Crystal & Space group & System & Method & Remark & Result \\
\hline
tetragonal Ta$_7$NbAu$_4$ & I4mm & - & DFT-PBEsol & - & calculated energy gap 0.00 eV \\
tetragonal Mn$_2$RuZnN & P4/mmm & - & DFT-r2SCAN & - & average DOS within approximately ±0.4 eV of the Fermi level 0.547 states/eV per atom; maximum spin magnetic moment on a single atom 3.177 Bohr magnetons \\
Y$_3$PdAl$_3$Si$_2$ & - & thin (10$\bar{1}$0)-oriented layer, thickness ≈ 12 Å, indices referred to the ordered cell & DFT-HSE06 & - & average DOS within approximately ±0.2 eV of the Fermi level 0.192 states/eV per atom \\
YS2 & C2/m & (010) surface, 4.3 Å film & DFT (LDA) & doubtful: it includes the strain energy of another functional's geometry & surface formation energy 0.84 J m-2 \\
trigonal Sn$_2$SSe$_3$ & P3m1 & - & RS-DDH & - & calculated width of the largest electronic gap close to E$_F$ 1.233 eV; calculated E$_{gap}$ (HOMO-LUMO) 1.233 eV \\
cubic MgTl$_2$MnF$_6$ & Fm$\bar{3}$m & F-site O (O$_\text{F}$), 1 out of 18 & DFT-HSE06 & - & substitution energy E$_{sub}$ 3.01 eV \\
cubic MoAl$_{12}$ & Im$\bar{3}$ & neutral Al on the Mo site (Al$_\text{Mo}$), supercell size: 52 atoms & SCAN+rVV10 & - & average DOS within approximately ±0.4 eV of the Fermi level 0.297 states/eV per atom \\
Ru2PtGa4 & I4/mmm & Cu substituting for Pt, 1 in 4 & MACE-MPA-0 (machine-learned potential) & - & substitution energy E$_{sub}$ 1.05 eV \\
delafossite AgInO$_2$ & R$\bar{3}$m & Ag-site Sb (Sb$_\text{Ag}$), 1 out of 7 & MS0 & - & net spin magnetic moment per cell 1.926 Bohr magnetons \\
tetragonal Y$_5$PdIn$_4$ & P4/mmm & (110)-oriented surface, 7.4 Å thick film & DFT-PBEsol & - & surface formation energy 1.06 J m-2 \\
orthorhombic FeAsO$_4$ & Pmn2$_1$ & Fe-site Sn (Sn$_\text{Fe}$), 1 out of 4 & PBEsol+DMFT & not the ground state & largest paramagnetic-state d-shell local moment at long times 4.760 Bohr magnetons; largest instantaneous d-shell moment m$_{inst}$ 4.783 Bohr magnetons \\
monoclinic MnPt$_2$Cu$_6$ & C2/m & - & DFT-r2SCAN & not the ground state & minimum interatomic distance 2.504 Å \\